compound, symmetry, system, functional, remark, result
Sc2PtZn, Fm-3m, "(110) surface, 4.6 Å film", GGA-PBEsol, -, DOS near EF (about ±0.2 eV) 1.109 states/eV per atom
hcp Cu, P63/mmc, "(0001) surface, 8.4 Å film", r²SCAN, -, DOS near EF (about ±0.2 eV) 0.353 states/eV per atom
Co2FeSi6, "P-3m1, no. 164", "(10-10) surface plane, t_film = 9.8 Å", WC, doubtful, DOS near EF (about ±0.2 eV) 0.645 states/eV per atom
epsilon-tantalum mononitride, "P-62m, no. 189", "(10-10) surface plane, t_film = 10.6 Å", GGA-PBE, -, DOS near EF (about ±0.2 eV) 0.444 states/eV per atom
Co2Fe, "P-3m1, no. 164", "(0001) surface plane, t_film = 18.2 Å", GGA-PBE, -, DOS near EF (about ±0.2 eV) 1.139 states/eV per atom; DOS spin polarization near EF -67.73 %; maximum atom-resolved spin moment 2.447 μB
titanium trialuminide, -, "(100)-oriented slab, film thickness ~10 Å", RPBE, -, DOS near EF (about ±0.2 eV) 0.721 states/eV per atom
AlBAsSb, "R3m, no. 160", -, r²SCAN, -, DOS near EF (about ±0.2 eV) 0.161 states/eV per atom; mean magnitude of the group velocity on the Fermi surface 3.921 10⁵ m/s
iridium dioxide, "Pa-3, no. 205", "(001) surface plane, t_film = 7.3 Å", revPBE, -, DOS near EF (about ±0.2 eV) 0.717 states/eV per atom
Al2NiCo, -, "(110)-oriented slab, film thickness ~10 Å", DFT-LDA, -, DOS near EF (about ±0.2 eV) 0.612 states/eV per atom; DOS spin polarization near EF 0.81 %; maximum atom-resolved spin moment 0.029 μB
1T-PtSSe, -, -, r2SCAN+rVV10, doubtful, DOS near EF (about ±0.2 eV) 0.114 states/eV per atom
FeB-type zirconium monosilicide, -, -, r²SCAN, -, DOS near EF (about ±0.2 eV) 0.230 states/eV per atom
Zn2C, "P42/mnm, no. 136", -, r2SCAN+D4, -, DOS near EF (about ±0.2 eV) 0.082 states/eV per atom
Ge2MoCrTe6, R3, -, PBE+D3(BJ), -, DOS near EF (about ±0.2 eV) 0.346 states/eV per atom; DOS spin polarization near EF 9.73 %; maximum atom-resolved spin moment 2.804 μB
NbTa2N3, "P-62c, no. 190", "(10-10) surface plane, t_film = 9.1 Å", DFT-LDA, -, DOS near EF (about ±0.2 eV) 0.492 states/eV per atom
NiLaMg2, "Cmcm, no. 63", -, GGA-PBEsol, -, DOS near EF (about ±0.2 eV) 0.608 states/eV per atom
molybdenum mononitride, "I4/mmm, no. 139", "(110) surface plane, t_film = 4.0 Å", GGA-PBEsol, -, DOS near EF (about ±0.2 eV) 0.437 states/eV per atom
MgAl2, P-3m1, "(10-11) surface, 10.1 Å film", BLYP, -, DOS near EF (about ±0.2 eV) 0.451 states/eV per atom
famatinite-type Cu3SbSe4, -, "(100) surface plane, t_film = 5.6 Å", GGA-PBEsol, -, DOS near EF (about ±0.2 eV) 0.466 states/eV per atom
PtAu, R-3m, "(10-10) surface, 5.7 Å film", GGA-PBE, -, DOS near EF (about ±0.2 eV) 1.000 states/eV per atom
RuNiAl2, P4/mmm, "(110) surface, 8.4 Å film", RPBE, -, DOS near EF (about ±0.2 eV) 0.537 states/eV per atom
rock-salt hafnium mononitride, "Fm-3m, no. 225", -, DFT-LDA, -, DOS near EF (about ±0.2 eV) 0.286 states/eV per atom; mean magnitude of the group velocity on the Fermi surface 11.55 10⁵ m/s
Hf4C3N, "R-3m, no. 166", "(11-20) surface plane, t_film = 8.1 Å", GGA-PBE, -, DOS near EF (about ±0.2 eV) 0.278 states/eV per atom
IrCS4, P21/c, "(010) surface, 11.3 Å film", GGA-PBEsol, -, DOS near EF (about ±0.2 eV) 0.229 states/eV per atom
C54 titanium digermanide, -, -, DFT-LDA, -, DOS near EF (about ±0.2 eV) 0.377 states/eV per atom